First-principles data

CaSc (space group P4/nmm) was studied in r2SCAN, where its average QTAIM atomic volume of Ca equals 22.5 Å^3 and its average QTAIM atomic volume of Sc equals 39.7 Å^3. Within HSE06, CoB₂O₄ (space group C2/c, monoclinic) is found to have a largest sphere-integrated Co moment magnitude of 2.64 μ_B. TiF₄ (space group C2/c, monoclinic) was studied in r2SCAN+rVV10, where its average Bader charge of Ti equals 2.50 e and its average Bader charge of F equals -0.62 e. KZn₂(HPO₄)(PO₄) (space group P-1, triclinic) was studied in r2SCAN, where its bandgap pressure coefficient αP equals 54.0 meV/GPa, its computed band-gap deformation potential dE_g/d ln V equals -2.38 eV, its computed rate of change of the minimum vertical gap with the natural logarithm of volume equals -2.50 eV and its bulk modulus equals 44.0 GPa. Within r2SCAN, TlPbIrO₄ (space group Imma, orthorhombic) is found to have a position of the reflectivity dip of 660 nm and a reflectance at the dip of 14 %. Within r2SCAN shifted to the HSE06 gap, CsKAuH3 (space group P63/mmc) is found to have a refractive index extrapolated to infinite wavelength of 1.88, an electronic part of the relative permittivity (εel) of 3.54, an optical constant n at 589 nm of 1.97, a static electronic birefringence of 0.107, a Δn at 589 nm of 0.136 and an Abbe number of 13. LiPm₂OsO₆ (space group P2₁/c, monoclinic) was studied in r2SCAN, where its E_f equals -2.69 eV atom⁻¹. Within r2SCAN, CoIr3 (space group P-6m2) is found to have an unscreened Drude ħω_p of 6.01 eV, a smallest principal value of unscreened ħω_p of 3.42 eV, a plasmonic quality factor −ε1/ε2 at 633 nm of 0.38, a solar absorptance of an opaque sample of 27 %, a visible transmittance T_vis at a film thickness of 10 nm of 11 % and a spectral extent of optical hyperbolicity of 0.00 eV. Within r2SCAN+rVV10, SbO₂H₅F₆ (space group P-1, triclinic) is found to have an average QTAIM atomic volume of Sb of 8.1 Å^3, an average QTAIM atomic volume of O of 17.2 Å^3, an average QTAIM atomic volume of H of 1.5 Å^3 and an average QTAIM atomic volume of F of 15.2 Å^3. Sc₈CS₄ (space group R-3m, rhombohedral) was studied in r2SCAN, where its spectral extent of optical hyperbolicity equals 0.00 eV and its average interband contribution to Im(ε) in the 800–2500 nm range equals 28. Cs2TaSI5 (space group I4mm) was studied in HSE06, where its computed bandgap equals 1.73 eV. Within r2SCAN, Mn2Pd7Au3 (space group Fmmm) is found to have a closest Mn–Pd contact distance of 2.78 Å, a closest Pd–Au contact distance of 2.78 Å and a distance between nearest palladium atoms of 2.80 Å.